- RbMgSb (P4/nmm): HSE06 hybrid DFT lattice parameter a 4.887 Å, c 8.584 Å, calculated density 3.750 g/cc, average distance from each atom to its closest neighbor 3.196 Å, min. internuclear distance 2.931 Å